Calculated properties

Hg1 In1 P1 S1 (space group R3m, #160) was studied in PET-MAD-S 1.6 (machine-learned potential), where its VRH shear modulus G equals 23.18 GPa, its Hill Young's modulus E$_{H}$ equals 61.59 GPa, its single-crystal elastic constant C11 equals 93.10 GPa, its single-crystal elastic constant C12 equals 41.34 GPa, its single-crystal elastic constant C13 equals 39.27 GPa and its single-crystal elastic constant C33 equals 115.5 GPa.
Within HSE06, O7 Sc3 Ta1 (space group C222$_{1}$, #20) is found to have a calculated energy band gap of 5.0 eV.
Within PBEsol, Ag2 Br6 Ca1 Pb1 (space group R3, #146) is found to have a relative permittivity ε$_{r}$ (electronic contribution, averaged over directions) of 4.824 and a direction-averaged n(0) of 2.196.
Au1 Na1 Pb1 Te2 (space group P2/c, #13) was studied in N12, where its relative permittivity ε$_{r}$ (electronic contribution, averaged over directions) equals 10.62 and its direction-averaged n(0) equals 3.258.
Within PET-OMat-S (machine-learned potential), Al4 As1 In1 P4 (space group R3m, #160) (remark: without LO-TO splitting) is found to have a top zone-centre optical mode of 455 cm-1.
Within rev-vdW-DF2, rock-salt baria (uniaxial strain ε = +2.4% along [001]) is found to have a calculated minimum direct energy gap of 2.007 eV. In experiments on unstrained BaO (NaCl type, Fm-3m), the smallest direct gap is 3.98 eV (single crystal, 2 K, direct gap at X point).
Within HSE06, Fe1 Mo3 V4 (space group Fmmm, #69) is found to have a calculated energy band gap of 0.0 eV.
Ge2 Hg1 Te4 Zn1 (space group C2/m, #12) was studied in r²SCAN, where its lowest zone-center optical phonon frequency (negative if imaginary) equals 37.67 cm-1.
Se1 Te7 Zn8 (space group P3m1, #156) was studied in r2SCAN+rVV10, where its formation energy equals -0.5 eV atom⁻¹.
Within PET-OMat-S (machine-learned potential), Hf1 Ir6 Sc4 Ti1 (space group C2/m, #12) ((100) in-plane biaxial strain of +0.5%) is found to have an elastic strain energy of 0.724 meV atom⁻¹ and a direction-averaged in-plane stress σ$_{ip}$ (positive for tension) of 1.361 GPa.
Within PET-MAD-S 1.6+D3(BJ) (machine-learned potential), Ba1 Cl1 La1 O2 (space group P4mm, #99) (remark: without LO-TO splitting) is found to have a top zone-centre optical mode of 391 cm-1.
Ba1 Cd1 Ru2 (space group R-3m, #166) was studied in PBEsol, where its VRH shear modulus G equals 25.65 GPa, its Hill Young's modulus E$_{H}$ equals 69.32 GPa, its single-crystal elastic constant C11 equals 188.5 GPa, its single-crystal elastic constant C12 equals 122.3 GPa, its single-crystal elastic constant C13 equals 15.61 GPa and its single-crystal elastic constant C33 equals 100.2 GPa.
Ru1 Ti1 Zr1 (space group I4mm, #107) was studied in PBEsol, where its bulk modulus B$_{0}$ equals 162 GPa.
Au1 Cs3 K2 Sb2 (space group R-3m, #166) ((0001) in-plane biaxial strain of +2.4%) was studied in r²SCAN, where its lowest zone-center optical phonon frequency (negative if imaginary) equals 30.60 cm-1, its relative permittivity ε$_{r}$ (electronic contribution, averaged over directions) equals 6.231 and its direction-averaged n(0) equals 2.496.
Be3Mg5S6Se2 (space group P3m1) was studied in MACE-MPA-0 (machine-learned potential), where its bulk modulus B$_{0}$ equals 61 GPa.
rubidium hexabromotitanate(IV) (space group I4/m, #87) was studied in r²SCAN (remark: without LO-TO splitting), where its top zone-centre optical mode equals 252 cm-1.
V3Nb (space group P4/mmm) was studied in HSE06, where its atomic volume equals 14 A^3/atom.
Within BEEF-vdW, Zr2VMo (space group Fm-3m) (remark: not the ground state) is found to have a bulk modulus B$_{0}$ of 125 GPa.
Ga2 Ir1 (space group Immm, #71) was studied in MACE-MPA-0 (machine-learned potential) (remark: without LO-TO splitting), where its top zone-centre optical mode equals 228 cm-1.
Within r2SCAN+D4, wurtz-stannite Ag$_{2}$CdSiS$_{4}$ (remark: without LO-TO splitting) is found to have a top zone-centre optical mode of 526 cm-1.
CSi3 (space group R-3m) was studied in GFN1-xTB (tight binding), where its atomic volume equals 16 A^3/atom.
Si3 Sn1 (space group Pmma, #51) (uniaxial [001] strain of -3%, laterally clamped) was studied in rMS-RPBEl, where its electronic density of states near the Fermi level (within about 0.2 eV) equals 0.099 states/eV per atom, its elastic strain energy equals 8.309 meV atom⁻¹ and its uniaxial stress (tension positive) equals -3.819 GPa.
Within optB88-vdW, Lu2 Se1 Sn1 (space group R-3m, #166) (using the La$_{2}$SnSe cell parameters) is found to have an electronic density of states near the Fermi level (within about 0.2 eV) of 0.162 states/eV per atom and a Fermi-surface average of v$_{F}$ of 3.935 10⁵ m/s.
Within SevenNet-0 (machine-learned potential), MgB2GeO6 (space group R-3) is found to have a formation energy of -2.3 eV atom⁻¹.